Ge3SiO8 in Cmmm by PBE0 => theoretical lowest direct bandgap 4.996 eV
tetragonal water in No. 102 by PBE+D3(BJ) => theoretical lowest direct bandgap 5.456 eV; vs measured: H2O (ice, P63/mmc): optical gap = 7.4 eV (ultraviolet absorption edge)
trigonal GeAs2CSe5 in No. 156 by rev-vdW-DF2 (remark: doubtful: the gap is so narrow that the bands may be crossed or inverted) => theoretical lowest direct bandgap 0.159 eV
tetragonal Sr5OSe4 in No. 139 by GGA-PBEsol => theoretical lowest direct bandgap 1.744 eV
InGaPAs in R3m, -1.5% uniaxial strain along [11-20] by GGA-PBE (remark: doubtful: the gap is so narrow that the bands may be crossed or inverted) => theoretical lowest direct bandgap 0.114 eV
tetragonal YSc2InN4 in No. 139, +0.75% uniaxial strain along [100] by GGA-PBEsol => theoretical lowest direct bandgap 0.586 eV
W2SSe3 in P-3m1 by HSE => theoretical lowest direct bandgap 1.415 eV
HfZrO4 in P-4m2 by GW (G0W0 from LDA) => theoretical lowest direct bandgap 6.217 eV
gallium antimonide by rSCAN => theoretical lowest direct bandgap 0.368 eV; vs measured: band gap = 0.7 eV (ZnS type, 298 K)
Au2AsPO8 in C2, +1.5% biaxial strain in the (001) plane, other dimensions held by GGA-PBEsol => theoretical lowest direct bandgap 1.655 eV
tetragonal zinc fluoride by HSE => theoretical lowest direct bandgap 5.968 eV; vs measured: band gap = 7.0 eV
MgCdZnS3 in P3m1 by LDA => theoretical lowest direct bandgap 1.059 eV
rhombohedral Zn2STe in No. 160, -1.6% biaxial strain in the (0001) plane by PBE+D3 => theoretical lowest direct bandgap 0.202 eV
rhombohedral Sc8AlInN10 in No. 166 by HSE => theoretical lowest direct bandgap 2.365 eV
sinoite (disilicon dinitride oxide), -3.6% biaxial strain in the (010) plane, other dimensions held by GGA-PBEsol => theoretical lowest direct bandgap 5.651 eV
hexagonal MoSeTe in No. 186, +1% biaxial strain in the (0001) plane by vdW-DF-cx => theoretical lowest direct bandgap 1.151 eV